Simulation summary

Task: estimate the r2SCAN+rVV10 result for an individual Ni atom on the (110) surface of Mo.
Answer: shortest interatomic distance to Mo at the equilibrium adsorption site (lowest in energy) 2.38 Å, height h at the preferred adsorption site, above the top atom of the clean surface 1.74 Å, Bader charge at the most stable site -0.40 e and magnitude of the Hirshfeld atomic spin population N↑ − N↓ of the adatom at the minimum-energy site 0.00 μ_B

Task: estimate the r2SCAN + Boltzmann transport (3- and 4-phonon and isotope scattering) result for C in Fd-3m (300 K, relaxation-time approximation).
Answer: phonon mean-free-path threshold below which 10% of heat conduction occurs 240 nm, phonon mean-free-path threshold below which 50% of heat conduction occurs 540 nm and phonon mean-free-path threshold below which 90% of heat conduction occurs 14000 nm

Task: estimate the rev-vdW-DF2//r2SCAN+rVV10 result for the reaction Ru(dmbd)(CO)3 → Ru(dmbd)(CO)2* + CO (Ru(dmbd)(CO)3 = tricarbonyl(2,3-dimethylbutadiene)ruthenium) at a full inhibitor layer of acetic acid (bound by AcOH + NH2* → C2H3O2* + NH3; 4.3 per nm²) on NH$_2$/NH-terminated amorphous Si$_3$N$_4$ (4.3 NH$_2$/nm², 4.3 NH/nm²) (A = 1.16 nm² per cell) (remark: not checked against measurements; a spectator ligand has slipped on or left its metal; its edge-sharing tetrahedra may be unusually reactive; one patch of a glass that a learned potential made; the slab has a lower form).
Answer: transition-state energy referenced to the reactants at infinite separation 2.23 eV, barrier height measured from the adsorbed state 2.84 eV, change in transition-state energy on inhibition, inhibited minus uninhibited, most favourable site on each surface 1.19 eV and ΔE$_{rxn}$ (separated reactants → adsorbed products) 2.06 eV

Task: estimate the rev-vdW-DF2 on r2SCAN+rVV10 geometries result for the reaction Si-OH + H2 → Si-H + H2O of one molecule with one Si-OH bond in Si$_{36}$O$_{75}$H$_6$ model of amorphous SiO$_2$ with a 1:6 OH-to-Si ratio (one representative site: d(Si–O) = 1.62 Å, ∠Si–O–H = 124°, attacked Si neighbors 4 O, leaving O neighbors 1 H + 1 Si) (remark: barely checked against measurements; the glass is a bond-switching model; probably about 0.2 eV too low, to judge by coupled cluster on molecules).
Answer: transition-state energy relative to the gas-phase molecule and pristine glass 2.22 eV and activation energy relative to the molecule's lowest-energy state next to the bond 2.13 eV

Task: estimate the HSE06 on r2SCAN geometries result for a Ga atom (bonded to 5 O at 1.84 to 2.23 Å) in amorphous In-Ga-Zn oxide (In:Ga:Zn = 2:1:1) (defect-free, quenched sample 1) (remark: such values missed their lab check; a learned potential made the glass; the sign means little, as η is near 1).
Answer: ⁷¹Ga quadrupolar coupling constant C_Q -26.8 MHz

Task: estimate the r2SCAN molecular dynamics result for a recoiling Ge atom in Ge in Fd-3m (bonded to 4 Ge, 144-atom cell at 0 K, kicked along [-0.04 -0.73 1], 35° from pointing at a bonded neighbour, on a line that passes 0.6 Å from the Ge atom 4.0 Å ahead).
Answer: maximum PKA displacement at a recoil energy of 20.6 eV 5.45 Å, maximum PKA displacement at a recoil energy of 24.8 eV 5.30 Å, maximum PKA displacement at a recoil energy of 29.7 eV 5.44 Å, maximum PKA displacement at a recoil energy of 35.7 eV 5.50 Å, maximum PKA displacement at a recoil energy of 42.8 eV 5.56 Å and maximum PKA displacement at a recoil energy of 46.9 eV 5.59 Å

Task: estimate the transition-state theory on r2SCAN+rVV10 result for HfI4 adsorbed on bare W(110) slab (A = 1.13 nm² per cell).
Answer: Arrhenius E$_a$ for molecular desorption at 250 °C 5.42 eV, log10 of the frequency factor for molecular desorption in s⁻¹ at 250 °C 18.0, 150 °C rate constant for desorption as the intact molecule, as log10(k/s⁻¹) -46.6, 250 °C rate constant for desorption as the intact molecule, as log10(k/s⁻¹) -34.3, 350 °C rate constant for desorption as the intact molecule, as log10(k/s⁻¹) -25.9 and 450 °C rate constant for desorption as the intact molecule, as log10(k/s⁻¹) -19.9

Task: estimate the optB88-vdW//r2SCAN+rVV10 result for the reaction Ru(EtCp)2 → C14H17Ru* + H* (by C-H scission; Ru(EtCp)2 = bis(ethylcyclopentadienyl)ruthenium) at a full inhibitor layer of 1-octanethiol (bound by OctSH → C8H17S* + ½ H2; 6.1 per nm²), less one molecule per cell, on bare Cu(111) slab (A = 1.48 nm² per cell) (remark: not checked against measurements; a structure isn't fully relaxed; from a constrained structure, not a true saddle).
Answer: transition-state energy referenced to the reactants at infinite separation 3.20 eV, barrier height measured from the adsorbed state 4.08 eV and change in transition-state energy on inhibition, inhibited minus uninhibited, most favourable site on each surface 3.03 eV

Q: What does r²SCAN give for the Σ57 (227)[1-10] symmetric tilt grain boundary in fcc Al?
A: The r$_{void}$,max (void center to nearest nucleus) is 2.20 Å.

Task: estimate the ωB97M-V/SMD//B3LYP-D4 result for the aqueous cleavage of the Si-F bond of Si(SiH3)3-F (a cluster model of silicon after a halogen's etch) by HO2⁻ (keeping its O-O bond) (3 further explicit waters, etchant at 1 mol/L, associative path) (remark: this method missed its lab check).
Answer: free energy of the pre-reaction complex with respect to the isolated reactants at 25 °C 14.7 kJ/mol, ΔG$_{TS1}$ relative to the sum of the isolated reactants (Si–O bond making, T = 25 °C) 32.1 kJ/mol, Gibbs free energy change for forming the intermediate adduct from the separated reactants at 25 °C -32.4 kJ/mol, ΔG of TS2 vs. separated reactants (Si–F cleavage, 25 °C) 3.2 kJ/mol and Gibbs free energy of the product complex relative to the separated reactants at 25 °C -17.0 kJ/mol

Q: What does PBE0-D3(BJ) on r2SCAN+rVV10 geometries give for one H2O molecule in organosilicate glass (SiCOH) with 25% of its bridges as Si-CH$_2$-Si (Si$_{32}$C$_{16}$O$_{48}$H$_{32}$ model) (lowest-energy site in one cell, centered 2.35 Å from the nearest atom of the pristine glass, shortest contact H–O 2.20 Å) (remark: not checked against measurements; the glass is a bond-switching model)?
A: The gas insertion energy E$_{ins}$ (w.r.t. the free gas, negative for binding) is -0.55 eV.

Task: estimate the DD-PBE0 on HSE06 geometries result for As on Si's site next to Zn on Si's site in diamond cubic Si in Fd-3m (charge 0, spin 1/2, about Cs symmetry, nucleus: Si with 4 Si at 2.36 to 2.37 Å, 3.83 Å from the atom with the most spin, mean of 2 alike) (remark: the isotropic part lacks core polarization).
Answer: ²⁹Si isotropic hyperfine coupling constant -9.93 MHz and anisotropic ²⁹Si hyperfine constant b (A∥ = a + 2b) -4.17 MHz

Task: estimate the rev-vdW-DF2 result for Ru(Me-amd)2(CO)2 adsorbed on Ru(10-11) (Me-amd: N,N'-dimethylacetamidinate) (remark: some starts fell apart, so it may be short-lived).
Answer: maximum Ru-C bond length within the adsorbate 2.00 Å and maximum C-O bond length within the adsorbate 1.21 Å

Task: estimate the HSE06 ΔSCF on r2SCAN+rVV10 geometries result for an O atom (in C12H27HfO3; bonded to C and Hf; accepting an H bond from O; O-C 1.41 Å, O-Hf 2.01 Å) of the adsorbed product of the step O-H* + Hf(OtBu)4 → O-Hf(OtBu)3* + tBuOH on (0001)-oriented α-Al$_2$O$_3$ with its surface hydroxylated to 15.3 bridging OH per nm² (adsorbed at an areal density of 0.73/nm²) (remark: not checked against measurements; the product may have lower forms).
Answer: core-level O 1s binding-energy shift (relative to O bonded to C and Hf in gaseous Hf(OtBu)4) -1.92 eV

Q: What does PBE0-D3(BJ)//ωB97X-D3(BJ) give for the gas-phase dissociative electron attachment e⁻ + BCl3(NHMe2) → BCl2(NHMe2)⁻ (as loosely held pieces) + Cl (remark: not checked against measurements)?
A: The 0 K thermochemical threshold energy is 4.77 eV.

Q: What does optB88-vdW//rev-vdW-DF2 give for the dissociation of adsorbed CH$_3$OH into adsorbed CH$_2$OH and H on Pt(111) (remark: not checked against measurements)?
A: The reaction energy E$_{rxn}$, non-interacting separate adsorbates is -0.17 eV.

Q: What does r2SCAN+rVV10 give for perovskite CaTiO$_3$ with 7 Ti replaced by Zr in a supercell of 8 formula units (single SQS, zero stress, space group P-1) (remark: not checked against measurements)?
A: The average distance from Ca to its bonded neighbors is 2.440 Å, the shortest Ca bond length is 2.299 Å, the effective coordination number (ECN) of calcium is 6.4, the largest deviation of Ca from its ideal lattice site is 0.35 Å, the average distance from Zr to its bonded neighbors is 2.093 Å and the shortest Zr bond length is 2.075 Å.

Q: What does r2SCAN+rVV10 give for pseudomorphic Hf on bare ZrN(100) (3 monolayers)?
A: The work function Φ is 4.17 eV, the shortest adlayer–N(substrate) interatomic distance, first adlayer is 2.22 Å, the Bader partial charge per atom in the first layer is 0.23 e, the top-layer spin magnetic moment per atom (Hirshfeld, absolute value) is 0.56 μ_B and the d-band center of the top layer relative to the Fermi level is 1.74 eV.

Task: estimate the r²SCAN result for a Ga monovacancy complexed with Sn at the Ga position (V$_\text{Ga}$–Sn$_\text{Ga}$) in zinc-blende gallium monoarsenide (charge -2, atom: As with 3 Ga at 2.41 to 2.43 Å, 2.2 Å from the defect).
Answer: net Bader charge on As in the ground state -0.52 e and Bader charge difference Δq of As (defective minus pristine crystal) 0.15 e

Q: What does r2SCAN on r2SCAN+rVV10 geometries give for an O atom (in CO2; bonded to C) of reacted CO2 (turned into C2H3O2 (with CH3 from the slab, on Si)) on α-cristobalite SiO2(101) with 4.9 Si-CH3 per nm² (coverage 0.61 per nm²) (remark: other products may be lower)?
A: The net Bader charge of the oxygen atom in the ground state is -1.19 e, the Q$_{Bader}$ of O (final state, incl. core-hole charge) is -0.66 e and the increase in the adsorbate's Bader electron population with the core hole (an overestimate of the charge transfer) is 0.40.

Task: estimate the r²SCAN result for amorphous InGaZnO4 of low density (4.75 g/cm³) (remark: a learned potential made the glass).
Answer: share of linked metal-oxygen polyhedra that share a corner 82 %, share of linked metal-oxygen polyhedra that share an edge 18 % and share of linked metal-oxygen polyhedra that share a face 0 %

Q: What does r2SCAN on r2SCAN+rVV10 geometries give for intact adsorbed Hf(NMe2)4 on monoclinic HfO$_2$(-111) hydroxylated to 2.3 bridged and 2.3 terminal OH groups/nm² (adsorbed at an areal density of 0.76/nm²) (remark: at best metastable, as a reacted form is lower)?
A: The vacuum level (VL) shift due to the adsorbate, referenced to the adsorbate-free surface is -0.61 eV.

Q: What does r²SCAN give for an In atom (bonded to 6 O at 2.10 to 2.39 Å) in amorphous In-Ga-O with In:Ga = 2:1 (no defects, quench #2) (remark: such values missed their lab check, which had only other elements; a learned potential made the glass)?
A: The indium-115 quadrupolar coupling C_Q is 212 MHz and the asymmetry η$_Q$ of the quadrupole coupling tensor is 0.82.

Task: estimate the LAK + Landauer transport result for the Σ3 (771)/(113)[1-10] asymmetric tilt grain boundary in rock-salt TiN (remark: the same calculation in r2SCAN missed its lab check on pure metals' clean boundaries).
Answer: areal resistance 1.29 fΩ m², average electron reflection coefficient, incident from the (771) grain 62.2 %, average electron reflection coefficient, incident from the (113) grain 61.4 % and Landauer conductance per unit area 0.4789 ×10¹⁵ S/m²

Q: What does r²SCAN give for a Ga atom (bonded to 5 O; 3.84 Å from the defect) at an O vacancy (charge +2; the missing O was bonded to 3 In and 1 Ga; nearest metals In at 2.2 Å, Ga at 2.3 Å, In at 2.5 Å, In at 2.6 Å and Ga at 3.8 Å) in amorphous In-Ga-O with In:Ga = 1:1 (remark: not checked against measurements; a learned potential made the glass; without the cell's charged background, about 0.2 eV higher per unit of positive charge; with the core hole its sign may differ)?
A: The Ga 1s binding energy shift in the initial-state approximation, relative to the Ga mean in the pristine film is 0.28 eV and the change in the atom's initial-state Ga 1s binding energy on introducing the defect is 0.25 eV.

Task: estimate the r²SCAN result for an O atom (bonded to 1 In and 2 Ga; 2.70 Å from the defect) at an O vacancy holding one H (charge -1; as H on metal; the missing O was bonded to 3 In and 1 Ga; nearest metals Ga at 2.3 Å, In at 2.3 Å, In at 2.4 Å, In at 2.5 Å and Zn at 3.1 Å) in non-crystalline In–Ga–Zn oxide with [In]:[Ga]:[Zn] = 1:2:1 (remark: such values missed their lab check; a learned potential made the glass; it may ionize in a larger cell; metals trap two of the electrons, and in HSE06 such forms are almost never as stable as charge +1; includes a lasting rearrangement of the glass).
Answer: ¹⁷O QCC (C_Q) 5.72 MHz and asymmetry η$_Q$ of the quadrupole coupling tensor 0.07

Q: What does optB88-vdW//rev-vdW-DF2 give for SiH3SiHSiH3 adsorbed on Ru/Si-terminated CsCl-type RuSi(110) precovered with 1.2 dmbd per nm² (1.7 nm² cell, dmbd: 2,3-dimethylbutadiene) (remark: the same calculation in rev-vdW-DF2 missed its lab check on clean surfaces; a bond is so stretched that an adsorbate may be little more than its pieces; an adsorbed state may be short-lived; the clean surface's cell may differ in width)?
A: The change in adsorbate binding energy from the clean surface (positive = weakened, negative = strengthened) is 0.47 eV.

Q: What does ωB97M-V//ωB97X-D3(BJ) give for the gas-phase dissociation CoCp(CO)⁻ → Co(CO) + Cp⁻ (remark: not checked against measurements; spin-contaminated)?
A: The ΔE of dissociation at 0 K is 2.86 eV.

Q: What does RPBE//rev-vdW-DF2 give for AlBr$_2$I adsorbed on Al$_3$Sc(111) exposing both Al and Sc atoms (remark: the same calculation in rev-vdW-DF2 missed its lab check on binding energies; some starts fell apart, so it may be short-lived)?
A: The harmonic ΔG$_{ads}$ at 200 °C, 10 Pa is 0.11 eV, the harmonic ΔG$_{ads}$ at 300 °C, 10 Pa is 0.37 eV and the harmonic ΔG$_{ads}$ at 400 °C, 10 Pa is 0.63 eV.

Task: estimate the PBE0-D3(BJ) result for the gas-phase reaction CuCl(C2H4) → CuCl + C2H4.
Answer: Cu-C bond distance to the departing ligand in the reactant complex 2.012 Å, sum of Wiberg-Mayer bond orders to the leaving ligand 0.68, Σq_Bader over the atoms of the leaving ligand, reactant state 0.05 e and electronic dissociation energy to unrelaxed fragments 181 kJ/mol

Task: estimate the r2SCAN with HSE06 band edges result for Cr at an interstitial site (Cr$_\text{i}$) in normal spinel magnesium aluminium oxide (remark: a lower state may be missing; less sure for a partly filled d or f shell; an unsure finite-size correction; the host's gap may be too narrow).
Answer: triple donor level (+2/+3) above E$_v$ 4.09 eV and triple donor level (+2/+3) below E$_c$ 3.10 eV

Q: What does PBE0-D3(BJ) give for the gas-phase reaction cymene → cyclo[C(C(CH3)2)CHCHC(CH3)CHCH] + H (cymene: p-cymene) (remark: not checked against measurements)?
A: The reaction enthalpy at 298 K is 340.3 kJ/mol and the ΔrS at 298 K, 1 bar is 122 J/(mol K).